{"compound": "BeAl2GeN4", "space_group": "Pmn21", "system": "wavelength: 193, thickness: 2000, diameter: 80, bias: 5, gap: HSE06, bands: semilocal", "method": "AMSET (on r²SCAN's bands)", "electron mobility in the photodiode [cm²/Vs]": 810.8, "hole mobility in the photodiode [cm²/Vs]": 82.9}
{"compound": "cubic LaLiMg2", "space_group": "Fm-3m", "system": "(110) surface", "method": "r²SCAN", "γ_surf [J/m²]": 0.73}
{"compound": "orthorhombic C6Na", "space_group": "Immm", "system": "spin-orbit: if heavy", "method": "isotropic Eliashberg theory in r²SCAN", "T_c (isotropic Migdal–Eliashberg) [K]": 26.7}
{"compound": "monoclinic Ir5Li3NiZn", "space_group": "Cm", "system": "(20-1) surface, non-spin-polarized", "method": "PBEsol", "γ_surf [J/m²]": 1.88}
{"compound": "cubic BiK2Tl", "space_group": "Fm-3m", "method": "r²SCAN+rVV10", "volume [A^3/atom]": 35.4}
{"compound": "monoclinic ordered Rb0.25K0.75HgSbTe2.5Se0.5", "space_group": "Pm", "method": "r²SCAN", "lattice thermal conductivity along the a axis at 300 K from the Boltzmann transport equation with r2SCAN [W/m-K]": 0.23, "κ_lat,b (300 K, BTE, r2SCAN) [W/m-K]": 0.30, "κ_L along c at 300 K (r2SCAN-BTE) [W/m-K]": 0.29, "phonon mean free path at 50% cumulative lattice thermal conductivity at 300 K (BTE, r2SCAN) [nm]": 21.1, "Tr(κ_L)/3 of the isotopically pure material at 300 K (BTE, r2SCAN functional) [W/m-K]": 0.27, "four-phonon (4ph) share of scattering among the phonons responsible for heat transport at 300 K from the Peierls–Boltzmann equation in r2SCAN [%]": 17.0}
{"compound": "rhombohedral CuO3Ta", "space_group": "R-3c", "method": "r²SCAN+U", "ω_max(Γ) without LO-TO splitting [cm^-1]": 879, "strength of the most intense infrared absorption line normalised to the summed strength of all lines [%]": 25, "band strength A of the most intense infrared absorption [km/mol per formula unit]": 2147, "total IR intensity per unit volume [km/mol per Å³]": 156.97, "ν (strongest IR line) [cm^-1]": 308}
{"compound": "Sr2Pd9Sb3", "space_group": "C2/c", "method": "r²SCAN", "volume [A^3/atom]": 19.2}